{"formula": "vanadium pentoxide", "sg": "C2/m", "case": "two-dimensional crystal, 2 layers", "xc": "rVV10", "cleaving energy [J/m^2]": 0.48}
{"formula": "TiTa4W5", "sg": "P4/mmm", "case": "(110) facet, 4.5 Å film", "xc": "PET-OMAD-S (machine-learned potential)", "surface energy σ [J/m^2]": 2.90}
{"formula": "IrZn8", "sg": "I4/mmm", "xc": "GGA-PBEsol", "remark": "without LO-TO splitting", "ω_max(Γ) [1/cm]": 197}
{"formula": "LaNi6Cu6", "sg": "C2/m", "case": "neutral missing Cu atom (v_Cu) (site 3 of 3), 26-atom cell, from the pure elements", "xc": "r²SCAN", "E_f [eV]": 1.09}
{"formula": "LaMnO3", "sg": "Pnma", "case": "Cd substituting for Mn, 1 in 8", "xc": "GGA-PBEsol", "remark": "doubtful: the moment doesn't fit the electron count, so bands are partly filled on this k-mesh", "total spin magnetic moment of the cell [Bohr magnetons]": 26.45, "maximum atom-resolved spin moment [Bohr magnetons]": 3.439}
{"formula": "AgCu2", "sg": "Fd-3m", "xc": "r²SCAN", "electronic density of states near the Fermi level (within about 0.4 eV) [states/eV per atom]": 0.295}
{"formula": "HfTi6Sn4", "sg": "R-3m", "case": "neutral Ti-on-Hf antisite defect (Ti_Hf), 44-atom cell", "xc": "r2SCAN-L", "electronic density of states near the Fermi level (within about 0.4 eV) [states/eV per atom]": 1.039}
{"formula": "V3SiC", "sg": "Pnma", "case": "neutral missing Si atom (Va_Si), 40-atom cell, from the pure elements", "xc": "PET-OMat-S (machine-learned potential)", "E_f [eV]": 3.18}
{"formula": "Nb3WV2C6", "sg": "Pm", "case": "neutral missing C atom (Va_C) (site 6 of 6), 24-atom cell", "xc": "r²SCAN", "electronic density of states near the Fermi level (within about 0.4 eV) [states/eV per atom]": 0.454}
{"formula": "BaPt2InSn", "sg": "P-1", "case": "neutral C in an interstitial position (C_i), 30-atom cell, from the pure elements", "xc": "r²SCAN", "E_f [eV]": 2.16}
{"formula": "Sc4S5Se", "sg": "C2/m", "case": "(010) facet, 3.7 Å film", "xc": "GGA-PBEsol", "CBM depth below vacuum [eV]": 4.49}
{"formula": "tetragonal YLF", "case": "(001) facet, 10.7 Å film", "xc": "HSE", "CBM depth below vacuum [eV]": 1.32}
{"formula": "Pb5Se2Te3", "sg": "Immm", "case": "(100) facet, 4.4 Å film", "xc": "GGA-PBEsol", "remark": "doubtful: the cells may differ in a second way, such as a distortion that only some of them made, so their differences needn't come from the stated change", "surface energy σ [J/m^2]": 0.26}
{"formula": "LaNiO6I", "sg": "P312", "xc": "HSE", "a [Å]": 5.197, "c-axis lattice parameter [Å]": 5.156, "density [g/cm^3]": 5.789, "average distance from each atom to its closest neighbor [Å]": 1.956, "minimum nearest-neighbour distance [Å]": 1.872}
{"formula": "CaRhGe2", "sg": "C2/m", "case": "neutral Ge-on-Rh antisite defect (Ge_Rh), 32-atom cell, from the pure elements", "xc": "r2SCAN+SOC", "remark": "doubtful: it includes the strain energy of another functional's geometry", "E_f [eV]": 1.14}
{"formula": "IrPdNi2Si2", "sg": "P4mm", "xc": "r²SCAN", "c33 [GPa]": 398.0, "c44 [GPa]": 90.68, "Poisson's ratio (Voigt–Reuss–Hill average)": 0.349, "vL (polycrystal) [km/s]": 5.660, "polycrystalline transverse sound velocity [km/s]": 2.723, "θD from elastic constants [K]": 394.4}
{"formula": "Rh8Pt", "sg": "I4/mmm", "case": "(110) facet, 11.4 Å film", "xc": "HSE12s", "computed band gap [eV]": 0.00}
{"formula": "NiBiO4", "sg": "I41md", "xc": "vdW-DF-C09", "magnetic moment [Bohr magnetons per atom]": 0.14}
{"formula": "Pb4Sn2Se3Te3", "sg": "P1", "case": "neutral Sn-on-Se antisite defect (Sn_Se) (site 1 of 3), 24-atom cell", "xc": "HSE", "computed occupied-unoccupied gap [eV]": 0.000}
{"formula": "IrNiSi", "sg": "F-43m", "case": "(110) facet, 7.7 Å film", "xc": "r2SCAN+rVV10", "work function Φ [eV]": 5.12}
{"formula": "Al6NAsSb4", "sg": "C2", "xc": "HSE", "computed largest gap near EF [eV]": 0.344, "computed occupied-unoccupied gap [eV]": 0.344}
{"formula": "LiSc2BiO6", "sg": "R3", "xc": "r2SCAN+D3(BJ)", "enthalpy of formation [eV atom⁻¹]": -2.59}
{"formula": "CaPtP", "sg": "P-6m2", "case": "(11-20) surface, 16.1 Å film", "xc": "r²SCAN", "surface energy σ [J/m^2]": 1.27}
{"formula": "Ru3PtGa4", "sg": "R-3m", "xc": "r²SCAN", "a [Å]": 4.255, "c-axis lattice parameter [Å]": 20.93}
{"formula": "CuAg3In4Te8", "sg": "Cm", "xc": "SevenNet-0 (machine-learned potential)", "enthalpy of formation [eV atom⁻¹]": -0.26}
{"formula": "BaSI", "sg": "C2/m", "case": "(010) surface, 12.7 Å film", "xc": "HSEsol+SOC", "ionization potential [eV]": 5.17}
{"formula": "Sr4MoAlO8", "sg": "Cmmm", "case": "neutral Sr vacancy (site 1 of 2), 28-atom cell", "xc": "r2SCAN+D3(BJ)", "electronic density of states near the Fermi level (within about 0.4 eV) [states/eV per atom]": 0.000, "total spin magnetic moment of the cell [Bohr magnetons]": 0.000}
{"formula": "BaAuAl2Ge", "sg": "I4mm", "case": "(100) facet, 8.9 Å film", "xc": "r2SCAN+SOC", "surface energy σ [J/m^2]": 0.91}
{"formula": "BaMgCu2", "sg": "P63/mmc", "xc": "PET-MAD-S 1.6 (machine-learned potential)", "B0 [GPa]": 40}
{"formula": "dimolybdenum carbide", "sg": "Pnnm", "case": "(010) facet, 10.4 Å film", "xc": "HSE", "electronic density of states near the Fermi level (within about 0.2 eV) [states/eV per atom]": 0.476}
{"formula": "OsClBr3", "sg": "Cc", "case": "neutral Cl-on-Br antisite defect (Cl_Br) (site 2 of 3), 30-atom cell, from the pure elements", "xc": "SevenNet-l3i5 (machine-learned potential)", "remark": "doubtful: it includes the strain energy of another functional's geometry", "E_f [eV]": -0.34}
{"formula": "Cd2SSe", "sg": "Pmmn", "case": "neutral Se-on-S antisite, 32-atom cell, from the pure elements", "xc": "r2SCAN+SOC", "remark": "doubtful: it includes the strain energy of another functional's geometry", "E_f [eV]": 0.19}